First-principles data

hybrid DFT (HSE06) gives As on C's site next to O on C's site in C (Fd-3m) (remark: As_C–O_C(0) has rearranged away from the named sites) a binding energy for (As_C-O_C)^{0} formed from As_C^{1+} + O_C^{1-} (positive means attraction) of 3.78 eV.

r²SCAN with HSE06 band edges gives the Sb vacancy in orthorhombic BaSbO2Cl (#63) (remark: further charges may be stable) a number of unpaired electrons in the -1 charge state of 2, a number of unpaired electrons in the -2 charge state of 1 and a number of unpaired electrons in the -3 charge state of 0.00.

r²SCAN+rVV10 predicts that monoclinic Ta2PdTe7 (#12) has a single-layer thickness (outermost atoms, center to center) of 6.53 Å, a repeat distance per layer in the bulk of 7.27 Å and a d_min (interlayer, atom to atom) of 3.66 Å.

hybrid DFT (HSE06) predicts that the (010) surface of Gd3GaO6 (Cmc21) (ending in 2 O over O, from the bulk band edges) has an electron affinity (EA) of 2.4 eV.

DFT (r2SCAN) gives the (010) surface of Zr3S (Cmcm) (ending in S over 2 Zr) a perpendicular relaxation of the outermost sulfur atoms away from the slab's central plane of -0.19 Å.

r²SCAN+rVV10 gives a zinc-blende CdSe(100) slab (#216) (top layer half a layer of Cd, then Se) an isotropic surface stress f (tensile positive) of 0.1 N/m.

DD-RSH-CAM predicts that an Al antisite on the Ca site in tetragonal Ca3Al2O6 (#139) (site 2a: 0 0 0) has a (1+/0) CTL above the VBM of 4.98 eV, a (1+/0) CTL below the CBM of 0.91 eV, a (0/1−) CTL above the VBM of 5.41 eV and a (0/1−) CTL below the CBM of 0.47 eV.

r²SCAN+rVV10 predicts that a monoclinic KSn(C2O4)F(111) slab (#14) (top layer Sn, then half a layer of O, O, F and K, from the bulk band edges) has a VBM depth below vacuum of 5.8 eV.

r²SCAN with HSE06 band edges predicts that the H interstitial in orthorhombic ScVO4 (#63) has a no-phonon line energy for hole trapping by the defect in charge state 0 of 3.45 eV, an E_rel (h⁺ capture at q = 0) of 1.15 eV, a mean energy of the phonons coupled to hole capture by a centre of charge 0 of 95 meV, a lower bound to the Huang-Rhys S factor for hole capture at a centre in charge state 0 of 12.1, a crossing-point barrier for nonradiative multiphonon hole capture by the center in charge state 0 of 1.15 eV and an emission maximum assuming radiative hole capture by a center of charge 0 of 2.30 eV.

r²SCAN+rVV10 predicts that a monoclinic CdSnSbP(110) slab (#9) (top layer half a layer of Sb, then Cd and, on the other side, top layer half a layer of Sb, then Cd, Sb and Sn) has an average surface energy of the two slab faces of 0.63 J/m^2 and a mean surface stress (fxx + fyy)/2 (tension positive) of 1.7 N/m.

DFT (r2SCAN) predicts that the (010) surface of ZnGeN2 (P21/c) (ending in ZnGeN2 over ZnGeN2) has an energy of occupied surface states above the valence band maximum of 0.13 eV and an isotropic surface stress f (tensile positive) of -0.8 N/m.

r²SCAN+U gives a monoclinic Ba2MnO3(001) slab (#15) (top layer O, then Ba) a local moment on the manganese atoms nearest the surface of 3.84 Bohr magnetons.

hybrid DFT (HSE06) predicts that a complex of a Mg-on-Ti substitution and a Mg-on-Ti substitution in anatase (TiO2) (remark: the host may rearrange around Mg_Ti–Mg_Ti(-1)) has a (1−/4−) CTL above the VBM of 1.61 eV and a (1−/4−) CTL below the CBM of 2.04 eV.

r²SCAN with HSE06 band edges gives a Hg antisite on the S site in orthorhombic ordered Mg0.75Hg0.25S (#31) (2a position (0, 0.84, 0.11), optimal growth conditions for forming this defect) (remark: further charges may be stable) a defect formation energy at the valence band maximum (q = +2) of -0.69 eV, a defect formation energy at the valence band maximum (q = +1) of 1.48 eV, a defect formation energy at the valence band maximum (q = 0) of 3.17 eV, a defect formation energy at the valence band maximum (q = -1) of 6.45 eV, a defect formation energy at the valence band maximum (q = -2) of 9.31 eV and a defect formation energy at the valence band maximum (q = -3) of 13.08 eV.

hybrid DFT (HSE06) gives a Mg-on-Sc substitution in monoclinic BaAgScSe3 (#11) a (0/1−) CTL above the VBM of 0.03 eV and a (0/1−) CTL below the CBM of 1.39 eV.

hybrid DFT (HSE06) gives N on O's site next to interstitial Li in monoclinic HfO2 (P21/c) (remark: N_O–Li_i(+5) may not be converged) a binding energy for (N_O-Li_i)^{5+} formed from N_O^{4+} + Li_i^{1+} (positive means attraction) of -0.37 eV.